First-principles data

MgZnSn2As4 (I-4), +1% biaxial strain in the (100) plane
functional: LDA
volume: 26.3 Å³/atom